Chevrel phase Mo6LiS8, r2SCAN structure by PBEsol + Boltzmann transport with a constant mean free path (remark: the same calculation in r2SCAN missed its lab check) => apparent carrier concentration from the magnitude of the mean Hall coefficient at 295 K 6.14 ×10²² cm⁻³, 295 K Hall mobility per nm of MFP 0.308 cm² V⁻¹ s⁻¹
rock-salt polymorph of MgO, (001) film at -2% biaxial strain, space group I4/mmm, pseudocubic axes a ≤ b by PBEsol (remark: the same calculation in r2SCAN+rVV10 missed its lab check; r2SCAN+rVV10 missed a lab check of how strain shifts anatase's soft mode) => frequency of the soft mode polarized along a 456 cm-1, b-axis soft-mode frequency 456 cm-1, ω_soft (E ∥ c) 340 cm-1, fractional soft-mode contribution to ε_ion along a 1, fractional soft-mode contribution to ε_ion along b 1, fraction of the c-axis ionic permittivity due to the soft mode 1
the gas-phase ion-pair formation e⁻ + CuCp(OH2) → Cu(OH2)⁺ + Cp⁻ + e⁻ by B2GP-PLYP-D3(BJ)//ωB97X-D3(BJ) (remark: not checked against measurements) => thermodynamic energy threshold E_thr at 0 K 7.45 eV
adsorbate-free monoclinic HfO2(-111) surface, ordered monolayer of the phosphonic acid C12H27O3P (R-PO(OH)2 → RPO3H* + H*, R = dodecyl, H* on a surface anion) by r²SCAN+rVV10 on rev-vdW-DF2 geometries (remark: this kind of calculation missed its lab check; at one density or more, a proton has passed between the heads, so the equation gives their average form; at one density or more, protons moved, so the layer isn't quite the equation's product) => energetically most favourable coverage on a per-molecule basis, of 2.29 and 4.58 2.29 molecules/nm²
gas-phase reaction MoOF4 + cyclo[OSiH2OSiH2] → MoO(OSiH2OSiH2F)F3, second reactant: a molecular model of a siloxane ring of two Si; surface modeled: silica by transition-state theory with Eckart tunneling on ωB97M-V//ωB97X-D3(BJ) (remark: not checked against measurements; overstated, as the saddle lies below the reactants) => log₁₀ of the second-order rate constant (cm³ molecule⁻¹ s⁻¹) in the infinite-pressure limit at 100 °C -10.6, log₁₀ of the second-order rate constant (cm³ molecule⁻¹ s⁻¹) in the infinite-pressure limit at 200 °C -11.4, log₁₀ of the second-order rate constant (cm³ molecule⁻¹ s⁻¹) in the infinite-pressure limit at 300 °C -11.9, log₁₀ of the second-order rate constant (cm³ molecule⁻¹ s⁻¹) in the infinite-pressure limit at 400 °C -12.2
phosphosilicate glass (PSG) with P:Si = 1:8 (Si32P4O74 model), reaction Si-O + HCl → Si-Cl + H-O of one molecule with one Si-O bond, at one 1.63 Å bond picked for a low product, with the attacked Si bonded to 4 O, and the leaving O to 2 Si at an angle of 137° to the bond by PBE0-D3(BJ) on r²SCAN+rVV10 geometries (remark: barely checked against measurements; the glass is a bond-switching model; probably about 0.2 eV too low, to judge by coupled cluster on molecules; the starting state may be no true minimum) => barrier height from the molecule's lowest-energy configuration adjacent to the bond 2.62 eV
amorphous In3GaZn2O8 with an amorphous HfO2 overlayer, model's 3 O atoms bonded to three In in the amorphous In3GaZn2O8 in a stack by PBEsol on HSE06 geometries (remark: atoms' shifts narrowly missed their lab check; one small model of the interface) => ⟨ΔE_B⟩ of O 1s (initial state, zero at the mean line inside the amorphous In3GaZn2O8) -0.04 eV, minimum initial-state ΔBE(O 1s) vs. mean line in the a-In3GaZn2O8 interior -0.27 eV, upper end of the range of initial-state O 1s binding-energy shifts from the average line inside the a-In3GaZn2O8 0.27 eV
amorphous Al2O3 with 7.2×10¹⁴ OH/cm², FC6H4NH2 adsorbed, 1.11 nm² cell by transition-state theory on rev-vdW-DF2//r²SCAN+rVV10 (remark: not checked against measurements; one patch of a glass that a learned potential made; the slab has a lower form) => Arrhenius activation energy of molecular desorption at 250 °C 1.16 eV, base-10 logarithm of the rate constant for desorption of the intact molecule in s⁻¹ at 150 °C 4.5, base-10 logarithm of the rate constant for desorption of the intact molecule in s⁻¹ at 250 °C 7.2, base-10 logarithm of the rate constant for desorption of the intact molecule in s⁻¹ at 350 °C 9.0, base-10 logarithm of the rate constant for desorption of the intact molecule in s⁻¹ at 450 °C 10.2
fluorine incorporated in place of oxygen in an amorphous In-Zn-O network (In-to-Zn ratio of 1 to 5), at an O site originally bonded to Zn at 1.96 Å, Zn at 1.99 Å, Zn at 2.01 Å, Zn at 2.09 Å by r2SCAN (remark: a learned potential made the glass; not checked against measurements; one site in one model) => ΔE_rxn of O vacancy filling (½F2 reference, charge 0 → +1, E_F = E_C, negative when favored) -4.84 eV, ΔE_rxn of O vacancy filling (½F2 reference, charge +2 → +1, E_F = E_C, negative when favored) -3.92 eV
a-InGaO (In:Ga = 1:5), Ga atom (neighbours O at 1.83 and 1.85 Å; H at 1.58 Å; nearest metal In at 3.11 Å; 1.58 Å from the defect) at an O vacancy holding one H (charge 0; as H on metal; the missing O was bonded to 3 Ga; nearest metals Ga at 1.8 Å, Ga at 2.1 Å, Ga at 2.3 Å, Ga at 3.2 Å and Ga at 3.3 Å) by HSE06 on r²SCAN geometries (remark: not checked against measurements; a learned potential made the glass; it may ionize in a larger cell; this method's Ga and In couplings were 30 to 70% too small in two measured radicals; the isotropic part lacks core polarization; this form is never the stable one in HSE06) => Ga-69 isotropic HFCC 695 MHz, ⁶⁹Ga hyperfine tensor eigenvalue closest to zero 645 MHz, principal ⁶⁹Ga hyperfine coupling constant of intermediate magnitude 646 MHz, principal value of A(⁶⁹Ga) with the largest magnitude 794 MHz
the aqueous reaction H2O2 + GeHF(SiH3)2 → H2O + GeF(OH)(SiH3)2, undissociated molecules at 1 mol/L in pure water, no explicit solvent by ωB97M-V/C-PCM//B3LYP-D4 (remark: checked against only a few measurements) => Gibbs free energy of reaction at 25 °C -367.8 kJ mol⁻¹
gaseous molybdenum hexafluoride (MoF6), F atom (bonded to Mo; one of 6 alike), isolated molecule by RPBE ΔSCF on r²SCAN+rVV10 geometries (remark: its lab check passed, but lacked some of these elements) => F 1s photoelectron peak position on a vacuum-referenced binding-energy scale calibrated with one experimental line 692.88 eV, E_B(F 1s) − E_B(F 1s, F bonded to H in HF gas) -1.43 eV
In-Ga-Zn oxide (amorphous, 3:2:1 metal atomic ratio), Ga atom (bonded to 4 O; 3.42 Å from the defect) at interstitial H (charge -1; as H on metal; nearest metals Zn at 1.8 Å, In at 1.9 Å, Ga at 2.9 Å, Zn at 3.1 Å and In at 3.1 Å) by LAK on r²SCAN geometries (remark: such values missed their lab check; a learned potential made the glass; usually not the lowest form at this charge) => nuclear quadrupole coupling constant C_Q of ⁷¹Ga -21.1 MHz
Ru (space group P63/mmc), freestanding 1.71 nm (0001) film, 8 atomic layers, 300 K, current along [1-100] by PBEsol + non-self-consistent spin-orbit coupling on rescaled r²SCAN geometries (remark: not checked against measurements) => width-normalised ballistic conductance for a chemical potential shift of -0.2 eV 34.4 G₀/nm, width-normalised ballistic conductance for a chemical potential shift of -0.1 eV 33.6 G₀/nm, width-normalised ballistic conductance for a chemical potential shift of +0.1 eV 33.3 G₀/nm, width-normalised ballistic conductance for a chemical potential shift of +0.2 eV 34.0 G₀/nm
AbC AcB-stacked antiparallel bilayer PtS2, under a vertical pressure of 2 GPa, sites lettered from the bottom, anions in capitals by r²SCAN+rVV10 (remark: not checked against measurements) => van der Waals gap (distance between facing atomic planes) 2.688 angstrom, ΔV (top vacuum − bottom vacuum) 134.7 mV, rigid-layer shear (C) mode frequency 24.8 cm-1, interlayer breathing mode frequency in the rigid-layer approximation 40.2 cm-1, difference in mean electrostatic potential at the atomic sites (upper layer minus lower) 125.3 mV, interlayer charge transfer (electrons moved from the lower to the upper layer) -5.21 ×10¹² cm⁻²
amorphous InGaZnO4 of low density (5.24 g/cm³), O atom (bonded to 2 In and 2 Zn; 3.53 Å from the defect) at interstitial H (charge +1; as a hydroxyl; nearest metals Zn at 2.5 Å, Zn at 2.6 Å, Zn at 2.6 Å, In at 2.7 Å and In at 3.2 Å) by LAK on r²SCAN geometries (remark: such values missed their lab check; a learned potential made the glass; includes a lasting rearrangement of the glass) => electric quadrupole coupling constant C_Q of the O-17 nucleus -1.54 MHz
gas-phase reaction RhBr3 + H2 → RhHBr2 + HBr by r²SCAN-D4//PBE0-D3(BJ) (remark: not checked against measurements; a ground state's spin is unsure) => ΔH(298 K) of reaction 32.1 kJ mol⁻¹
CH2CCH2(ads) on IrAl(110) with Al/Ir termination by detailed balance with unit sticking on optB88-vdW//rev-vdW-DF2 (remark: the same calculation in rev-vdW-DF2 missed its lab check on binding energies) => log10 k_des(200 °C) in s⁻¹ 0.2, log10 k_des(300 °C) in s⁻¹ 3.3, log10 k_des(400 °C) in s⁻¹ 5.4
gaseous Nb(CH3)3Cl by ωB97M-V//ωB97X-D3(BJ) => lowest-energy spin multiplicity 2
Si_3≡Si• centre near the interface of SiO2 on Si0.75Ge0.25(001) strained to Si, 0.8 Å into the Si0.75Ge0.25 from interface 2, total charge 0, reaction: Si-H → H in one of that atom's back bonds by r²SCAN + harmonic transition-state theory (remark: one path at one site in one model; only H's modes are counted; no tunnelling; the same calculation in HSE06 missed its lab check) => k_H/k_D for the forward reaction at 125 °C 1.8, k_H/k_D for the forward reaction at 400 °C 1.6, reverse-rate isotope ratio, H over D, at T = 125 °C 1.5, reverse-rate isotope ratio, H over D, at T = 400 °C 1.4
XeF2(ads) on β-Si3N4(0001), surface termination 6.0 OH/nm² + 6.0 NH/nm², coverage 0.67 per nm², intact by rev-vdW-DF2//r²SCAN+rVV10 (remark: not checked against measurements; the surface is metastable, as it has a lower form; at best metastable, as a reacted form is lower in r2SCAN+rVV10) => E_slab+ads − E_slab − E_ads,free -0.38 eV
gas-phase reaction between SnCl4 and SiCl2 yielding the insertion product Sn(SiCl3)Cl3 by ωB97M-V//ωB97X-D3(BJ) => Eckart tunnelling factor κ at 100 °C for the highest TS 1, Eckart tunnelling factor κ at 200 °C for the highest TS 1, Eckart tunnelling factor κ at 300 °C for the highest TS 1, Eckart tunnelling factor κ at 400 °C for the highest TS 1
bare W(110), reaction [C4H10N]* + Hf(NMe2)4 → NMe2* + [C4H10N]Hf(NMe2)3 (Hf(NMe2)4 = tetrakis(dimethylamido)hafnium) at a full inhibitor layer of butylamine (bound by BuNH2 → C4H10N* + ½ H2; 6.1 per nm²), 1.48 nm² cell, gas at 10 Pa by transition-state theory on optB88-vdW//r²SCAN+rVV10 (remark: not checked against measurements; an inhibitor lifts off the surface, over an unknown barrier; from a constrained structure, not a true saddle; with estimated vibrations) => lg(k/s⁻¹) for the reaction starting from the adsorbed state, 250 °C -68.1
(100) HfF4, reaction Hf* + 4 F* + 2 HNMe2(g) → Hf vacancy + HfF2(NMe2)2(g) + 2 HF(g) at a top Hf atom (originally bonded to 6 F), 1.52 nm² cell by RPBE//r²SCAN+rVV10 (remark: r2SCAN+rVV10 missed its lab check on which materials etch) => overall energy of reaction per atom etched 3.24 eV